First-principles data

Cd₂Si₂AsP₃ (C2) by r2SCAN+D4 -> calculated bandgap 1.53 eV
La2H4BrCl (P2/m) by r2SCANh -> calculated bandgap 3.29 eV
BaGaGeH (P3m1), (112̄0) face, film thickness 10.8 Å by r2SCAN+D3(BJ) -> calculated bandgap 0.64 eV
Tl₅F₃Br₂ (C2/m), (010) face, film thickness 8.6 Å by HSE03+SOC -> calculated bandgap 3.22 eV
Ti₄Ga₃ (Cmmm) by HSE06 -> calculated bandgap 0.00 eV
Sc₅GaN₆ (C2/m), (010) face, film thickness 9.4 Å by PBEsol -> calculated bandgap 0.82 eV
Rb₂NiBr₅ (I4mm), (100) face, film thickness 14.9 Å by HSE06 -> calculated bandgap 1.09 eV
Cs₃RbBa₄As₂Sb₂ (I4mm) by HSE06 -> calculated bandgap 1.33 eV
PdNi₅ (P3̄m1), (112̄0) face, film thickness 7.6 Å by HSE06 -> calculated bandgap 0.00 eV
Mn₂NiO₈ (P3̄), two-dimensional crystal, thickness of 2 layers by HISS -> calculated bandgap 2.35 eV
Cd₂Ge₂P₃As (C2) by r2SCAN+rVV10 -> calculated bandgap 0.92 eV
Cu2GeSe2Te (Imm2), (100) surface, 8.1 Å film by HSE06 -> calculated bandgap 0.53 eV
BaScAs (P4/nmm), (101) face, film thickness 4.0 Å by r2SCAN -> calculated bandgap 0.00 eV
Pd (R-3m) by PBEsol+DMFT -> calculated bandgap 0.00 eV; vs measured: Pd (Fm-3m): band gap = 0 eV (a metal, no gap)
Sr₂NiO₃Cl (P4/nmm), (100) face, film thickness 9.5 Å by HISS -> calculated bandgap 0.00 eV
Nb₂W₂Mo₃ (C2/m), (100) face, film thickness 14.9 Å by HSE06 -> calculated bandgap 0.00 eV
Au₆Zn₈Ga (R3̄), (101̄1) face, film thickness 11.9 Å by HSE06 -> calculated bandgap 0.00 eV
Ti₃Nb₂C₄ (C2/m) by HSE06 -> calculated bandgap 0.00 eV
LaIr₂B₂C (I4/mmm), (100) face, film thickness 7.7 Å by HSE06 -> calculated bandgap 0.00 eV
NdAgSn (P6₃mc) by v2-sregTM -> calculated bandgap 0.00 eV
YLuF₆ (Fm3̄m) by HSE06@PBE -> calculated bandgap 9.32 eV
Mg₂InBi (Pmmn), (100) face, film thickness 10.6 Å by rev-vdW-DF2 -> calculated bandgap 0.00 eV
CaScHf₂N₄ (Imma), (110) face, film thickness 11.4 Å by r2SCAN -> calculated bandgap 0.00 eV
ScRuNiZn (F4̄3m), (110) face, film thickness 8.6 Å by HISS -> calculated bandgap 0.00 eV
LaGa₃ (C2/m) by HSEsol -> calculated bandgap 0.00 eV
Pt2Cu (I4/mmm), (001) surface, 22.3 Å film by HSE12 -> calculated bandgap 0.00 eV
Sr3IrN3 (P63/m) by HSE06 -> calculated bandgap 0.00 eV
ScPd (Cmcm), (110) face, film thickness 9.4 Å by HSEsol -> calculated bandgap 0.00 eV; vs measured: bulk ScPd (CsCl type, Pm-3m): band gap = 0 eV (a metal, no gap)
Mn₂Rh₃Ge (Cmmm), (010) face, film thickness 12.8 Å by HSE06 -> calculated bandgap 0.00 eV
MgCd₂Zn₂S₅ (Imm2), (100) face, film thickness 7.9 Å by HISS+SOC -> calculated bandgap 3.48 eV
LaNi₄Zn₂ (I4/mmm), (101) face, film thickness 11.7 Å by r2SCAN -> calculated bandgap 0.00 eV
Ni5CuAl4 (P4/mmm) by PBEsol -> calculated bandgap 0.00 eV